1. the gas-phase abstraction Nb((CH3)3CN)(N(CH3)2)3 + CH3 → Nb((CH3)3CN)(CH3NCH2)(N(CH3)2)2 + CH4: ωB97M-V//ωB97X-D3(BJ) Eckart tunneling factor at the highest transition state (100 °C) 4.5, Eckart tunneling factor at the highest transition state (200 °C) 2.5, Eckart tunneling factor at the highest transition state (300 °C) 1.8, Eckart tunneling factor at the highest transition state (400 °C) 1.5
2. gas-phase formation of MoO(CH3S)Cl3 and HCl from MoOCl4 and CH3SH by protonolysis: ωB97M-V//ωB97X-D3(BJ) Eckart tunneling factor at the highest transition state (100 °C) 1.4, Eckart tunneling factor at the highest transition state (200 °C) 1.2, Eckart tunneling factor at the highest transition state (300 °C) 1.2, Eckart tunneling factor at the highest transition state (400 °C) 1.1
3. gas-phase ligand-exchange reaction Nb(CH3)3Cl2 + Zn(C2H5)2 → Nb(C2H5)(CH3)2Cl2 + Zn(C2H5)(CH3): ωB97M-V//ωB97X-D3(BJ) Eckart tunneling factor at the highest transition state (100 °C) 1, Eckart tunneling factor at the highest transition state (200 °C) 1, Eckart tunneling factor at the highest transition state (300 °C) 1, Eckart tunneling factor at the highest transition state (400 °C) 1
4. gas-phase oxidative addition CuCp + H2O → CuHCp(OH): ωB97M-V//ωB97X-D3(BJ) Eckart tunneling factor at the highest transition state (100 °C) 1.4, Eckart tunneling factor at the highest transition state (200 °C) 1.2, Eckart tunneling factor at the highest transition state (300 °C) 1.2, Eckart tunneling factor at the highest transition state (400 °C) 1.1